{"compound": "orthorhombic Sr4AsS2", "space_group": "#63", "method": "r2SCAN+rVV10", "formation energy [eV/atom]": -1.84}